[WC] LaAlSeS [Pm]: volume per atom = 23.0 Å³ per atom